Calculated properties

Al2Au9Sr (I41/amd) by r2SCAN → small-sphere absorption in water over the 400–700 nm range 31 μm²/μm³, small-sphere absorption in water over the 700–1350 nm range 2.2 μm²/μm³
KLa5C2Cl10 (P21/c) by r²SCAN+rVV10 → hole effective mass at 2° from the a axis 16 m₀, hole mass along the b-axis 35 m₀, mh* (2° from c*) 42 m₀
Al2AgNi3Zr2 (P3m1) by r2SCAN → Fermi-level DOS projected onto Zr 4d orbitals (per eV per Zr atom) 0.51, Fermi-level DOS projected onto Ni 3d orbitals (per eV per Ni atom) 0.23, Fermi-level DOS projected onto Ag 4d orbitals (per eV per Ag atom) 0.042, Fermi-level DOS projected onto Al 3p orbitals (per eV per Al atom) 0.25
InZn2La4 (R-3m) by r2SCAN → magnetization M 0.00 μB per atom
Y6Sb5Te (C2/m), recoil-free γ-ray resonance absorption by antimony-121 by r²SCAN+rVV10 → ⟨δ⟩ relative to InSb 1.58 mm/s
SnCuPr (P63/mmc) by r2SCAN → spectral position of the reflectivity minimum 480 nm, reflectance at the dip minimum 33 %
AlCu5Pt6 (Cmmm) by r2SCAN → imaginary dielectric function ε2 (interband only) at 0.5 eV 60, imaginary dielectric function ε2 (interband only) at 0.75 eV 39, imaginary dielectric function ε2 (interband only) at 1 eV 30, imaginary dielectric function ε2 (interband only) at 1.25 eV 24, imaginary dielectric function ε2 (interband only) at 1.5 eV 20, imaginary dielectric function ε2 (interband only) at 2 eV 16
RhCr3P4 (Pm) by r2SCAN → magnetization M 0.37 μB per atom
Zn3Ag3Mg (P63/m) by r2SCAN → Fermi-level DOS projected onto Ag 4d orbitals (per eV per Ag atom) 0.036, Fermi-level DOS projected onto Zn 3d orbitals (per eV per Zn atom) 0.005
Re2Hf (P63/mmc) by r2SCAN → plasma energy ħω_p 4.21 eV, rms Fermi velocity ⟨v_F²⟩^(1/2) 4.25 ×10⁵ m/s, ρ0 × λ 12.3 ×10⁻¹⁶ Ω m², min. plasma freq. 4.11 eV, maximum plasma frequency 4.40 eV, figure of merit ρλ along the optimal transport axis 11.5 ×10⁻¹⁶ Ω m²
C3H14Cl5N (Cc) by r²SCAN+rVV10 → shear modulus G 4.4 GPa, modulus of elasticity in tension 11.4 GPa, lateral contraction ratio ν 0.29, density 1.45 g/cm3, bulk modulus (K) 9.1 GPa, universal elastic anisotropy index 0.48
C14H11CsO4 (C2/c) by r²SCAN+rVV10 → density 1.90 g/cm3
SnHg2Br2 (R-3m) by r²SCAN+rVV10 → computed Eg^dir (with SOC) 1.10 eV
AuPd4Ca5 (P4/mmm) by r2SCAN → bulk modulus B 60 GPa
In2HfBr6 (R-3) by r²SCAN+rVV10 → density of states effective mass for electrons 2.8 m₀, CB effective density of states at room temperature 1.2e+20 per cm³, energy separation to the next conduction band 0.02 eV, effective mass (holes) 1.2 m₀, hole density-of-states effective mass 3.2 m₀, VB effective density of states at room temperature 1.4e+20 per cm³
Y6Ag5Sn (Immm) by r2SCAN → width of the hyperbolic region 0.00 eV, mean ε2 over 800–2500 nm (interband only, no Drude term) 28